Computed values

| Crystal | System | Method | Remark | Result |
|---|---|---|---|---|
| Ni_5 on low-temperature (α) cristobalite SiO$_{2}$(101), 4.9 F·nm⁻² | lowest-energy isomer identified, without surface reaction | DFT (PBEsol) | the same calculation in r2SCAN+rVV10 missed its lab check; an atom lies within the surface; includes the cost of raising sunken adatoms to the surface; a lower flat form between the capping groups may have been missed; the program warned about an electronic state; a cluster changed between flat and heaped in this method | binding energy per atom relative to isolated adatoms (positive = bound) 1.35 eV; binding energy of one atom to the rest of the adsorbed cluster, relative to an isolated adatom (positive if bound) 1.89 eV |
| a 6-atom Ti cluster on TiN(111), with a full layer of O in the places of the next N | lowest form found, unreacted with the surface | DFT (PBEsol) | the same calculation in r2SCAN+rVV10 missed its lab check; its magnetic state differs between methods; an idealized termination | binding energy per atom relative to isolated adatoms (positive = bound) -0.85 eV; ΔE per atom relative to bulk metal 0.34 eV; E$_{bind}$ per atom, free-atom reference (positive = stable) 5.48 eV; fragmentation energy into adsorbed clusters of 3 and 3 atoms -1.21 eV |
| Ir_3 supported on Si(100)(2×1)-F, two F per dimer (one on each dimer atom) | most stable structure found, including reactions with the surface | DFT (PBEsol) | the same calculation in r2SCAN+rVV10 missed its lab check; an atom lies within the surface; may include a change of the surface itself; it reacts with the surface, and a lower structure may well be missing | binding energy per atom relative to isolated adatoms (positive = bound) 0.95 eV |
| 3-atom Mo cluster on chlorinated monoclinic HfO2(-111), with 2.3 terminal Cl and 6.9 bridging Cl per nm² | most stable structure found, including reactions with the surface | DFT (PBEsol) | the same calculation in r2SCAN+rVV10 missed its lab check; it reacts with the surface, and a lower structure may well be missing; the program warned about an electronic state | binding energy per atom relative to isolated adatoms (positive = bound) 1.37 eV; ΔE per atom relative to bulk metal 2.90 eV; E$_{bind}$ per atom, free-atom reference (positive = stable) 4.22 eV |
| supported Sb_4 cluster on bare c-TaN(100) with a distorted substrate | lowest-energy isomer identified, without surface reaction | r2SCAN+rVV10 | this method missed its lab check; the slab's magnetism may be an artefact; a soft, vacancy-free slab, unlike the real crystal | binding energy per atom relative to isolated adatoms (positive = bound) 0.50 eV; binding energy of one atom to the rest of the adsorbed cluster, relative to an isolated adatom (positive if bound) 0.71 eV; E$_{bind}$ per atom, free-atom reference (positive = stable) 3.45 eV; fragmentation energy into adsorbed clusters of 2 and 2 atoms 0.29 eV |
| a 2-atom Sn cluster on hydroxylated α-Al2O3(0001), with 15.3 bridging OH per nm² | lowest form found, unreacted with the surface | HSE06+D3(BJ)//r2SCAN+rVV10 | the same calculation in r2SCAN+rVV10 missed its lab check | binding energy per atom relative to isolated adatoms (positive = bound) 0.74 eV; binding energy of one atom to the rest of the adsorbed cluster, relative to an isolated adatom (positive if bound) 1.48 eV; E$_{bind}$ per atom, free-atom reference (positive = stable) 2.17 eV |
| Pd2 cluster on Cu(100) | lowest-energy isomer identified, without surface reaction | r2SCAN+rVV10 | this method missed its lab check | binding energy per atom relative to isolated adatoms (positive = bound) 0.12 eV; binding energy of one atom to the rest of the adsorbed cluster, relative to an isolated adatom (positive if bound) 0.25 eV; E$_{bind}$ per atom, free-atom reference (positive = stable) 4.11 eV |
| Ta_4 on single-layer WSe$_{2}$ | lowest-energy isomer identified, without surface reaction | HSE06+D3(BJ)//r2SCAN+rVV10 | the same calculation in r2SCAN+rVV10 missed its lab check; rests on an intact structure that is metastable against reacting with the surface | binding energy per atom relative to isolated adatoms (positive = bound) 2.69 eV; fragmentation energy into adsorbed clusters of 2 and 2 atoms 5.56 eV |